Al3Sc [Pm-3m], free-standing 1.42 nm thick (111) film, 6 atomic layers; DFT-r2SCAN; relaxed interlayer distance between layers 1 and 2 from the top: 2.421 angstrom; relaxed interlayer distance between layers 2 and 3 from the top: 2.385 angstrom; relaxed interlayer distance between layers 3 and 4 from the top: 2.369 angstrom
Ta [Im-3m], free-standing (100) slab, 2.98 nm thick,, 18 atomic layers; DFT-r2SCAN; relaxed interlayer distance between layers 1 and 2 from the top: 1.433 angstrom; relaxed interlayer distance between layers 2 and 3 from the top: 1.648 angstrom; relaxed interlayer distance between layers 3 and 4 from the top: 1.703 angstrom
Cu [Fm-3m], free-standing (111) slab, 1.24 nm thick,, 6 atomic layers, with 9 H atoms/nm² adsorbed in an ordered layer on the top face; DFT-r2SCAN; relaxed interlayer distance between layers 1 and 2 from the top: 2.092 angstrom; relaxed interlayer distance between layers 2 and 3 from the top: 2.062 angstrom; relaxed interlayer distance between layers 3 and 4 from the top: 2.065 angstrom
Ru [P63/mmc], free-standing 1.41 nm thick (10-10) film, 12 atomic layers, both faces Ru-terminated and cut 0.78 Å above the next layer; DFT-r2SCAN (remark: magnetic here, unlike the bulk, perhaps spuriously); relaxed interlayer distance between layers 1 and 2 from the top: 0.686 angstrom; relaxed interlayer distance between layers 2 and 3 from the top: 1.547 angstrom; relaxed interlayer distance between layers 3 and 4 from the top: 0.778 angstrom
Co1 Si2 [Fm-3m], free-standing (111) slab, 0.92 nm thick,, 9 atomic layers, both faces Si-terminated and cut 0.77 Å above the next Co layer; DFT-r2SCAN; relaxed interlayer distance between layers 1 and 2 from the top: 0.655 angstrom; relaxed interlayer distance between layers 2 and 3 from the top: 0.795 angstrom; relaxed interlayer distance between layers 3 and 4 from the top: 1.500 angstrom
Nb [Im-3m], free-standing 1.15 nm thick (111) film, 12 atomic layers; DFT-r2SCAN (remark: magnetic here, unlike the bulk, perhaps spuriously); relaxed interlayer distance between layers 1 and 2 from the top: 0.666 angstrom; relaxed interlayer distance between layers 2 and 3 from the top: 0.822 angstrom; relaxed interlayer distance between layers 3 and 4 from the top: 1.106 angstrom
Al1 Ru1 [Pm-3m], free-standing (110) slab, 0.63 nm thick,, 3 atomic layers, with 7.9 H atoms/nm² adsorbed in an ordered layer on the top face; DFT-r2SCAN (remark: magnetic here, unlike the bulk, perhaps spuriously); relaxed interlayer distance between layers 1 and 2 from the top: 2.107 angstrom; relaxed interlayer distance between layers 2 and 3 from the top: 2.081 angstrom
Ir [Fm-3m], free-standing (110) slab, 0.68 nm thick,, 5 atomic layers, with 9.5 N atoms/nm² adsorbed in an ordered layer on the top face; DFT-r2SCAN (remark: the adsorbed layer is unstable against desorbing as molecules); relaxed interlayer distance between layers 1 and 2 from the top: 1.266 angstrom; relaxed interlayer distance between layers 2 and 3 from the top: 1.438 angstrom; relaxed interlayer distance between layers 3 and 4 from the top: 1.388 angstrom
Al1 Rh1 [Pm-3m], free-standing (110) slab, 1.05 nm thick,, 5 atomic layers, with 8 Cl atoms/nm² adsorbed in an ordered layer on the top face; DFT-r2SCAN; relaxed interlayer distance between layers 1 and 2 from the top: 2.130 angstrom; relaxed interlayer distance between layers 2 and 3 from the top: 2.090 angstrom; relaxed interlayer distance between layers 3 and 4 from the top: 2.101 angstrom
Rh [Fm-3m], free-standing (100) slab, 1.14 nm thick,, 6 atomic layers, with 6.9 N atoms/nm² adsorbed in an ordered layer on the top face; DFT-r2SCAN; relaxed interlayer distance between layers 1 and 2 from the top: 2.018 angstrom; relaxed interlayer distance between layers 2 and 3 from the top: 1.858 angstrom; relaxed interlayer distance between layers 3 and 4 from the top: 1.920 angstrom
Ag [Fm-3m], free-standing (111) slab, 4.03 nm thick,, 17 atomic layers; DFT-r2SCAN; relaxed interlayer distance between layers 1 and 2 from the top: 2.355 angstrom; relaxed interlayer distance between layers 2 and 3 from the top: 2.350 angstrom; relaxed interlayer distance between layers 3 and 4 from the top: 2.352 angstrom
As1 Nb1 [I41md], free-standing (100) slab, 0.69 nm thick,, 4 atomic layers, with 2.4 H atoms/nm² adsorbed in an ordered layer on the top face; DFT-r2SCAN; relaxed interlayer distance between layers 1 and 2 from the top: 1.630 angstrom; relaxed interlayer distance between layers 2 and 3 from the top: 1.819 angstrom; relaxed interlayer distance between layers 3 and 4 from the top: 1.634 angstrom
W [Im-3m], free-standing (100) slab, 3.01 nm thick,, 19 atomic layers; DFT-r2SCAN; relaxed interlayer distance between layers 1 and 2 from the top: 1.395 angstrom; relaxed interlayer distance between layers 2 and 3 from the top: 1.631 angstrom; relaxed interlayer distance between layers 3 and 4 from the top: 1.562 angstrom
Al1 Co1 [Pm-3m], free-standing (110) slab, 4.99 nm thick,, 25 atomic layers; DFT-PBEsol; relaxed interlayer distance between layers 1 and 2 from the top: 2.012 angstrom; relaxed interlayer distance between layers 2 and 3 from the top: 1.991 angstrom; relaxed interlayer distance between layers 3 and 4 from the top: 1.996 angstrom
Ni1 Si2 [Fm-3m], free-standing (110) slab, 3.05 nm thick,, 16 atomic layers; DFT-r2SCAN; relaxed interlayer distance between layers 1 and 2 from the top: 1.895 angstrom; relaxed interlayer distance between layers 2 and 3 from the top: 1.912 angstrom; relaxed interlayer distance between layers 3 and 4 from the top: 1.893 angstrom
Al1 Ni1 [Pm-3m], free-standing (111) slab, 0.74 nm thick,, 9 atomic layers, both faces Al-terminated, with 7.1 N atoms/nm² adsorbed in an ordered layer on the top face; DFT-r2SCAN; relaxed interlayer distance between layers 1 and 2 from the top: 1.057 angstrom; relaxed interlayer distance between layers 2 and 3 from the top: 0.495 angstrom; relaxed interlayer distance between layers 3 and 4 from the top: 0.963 angstrom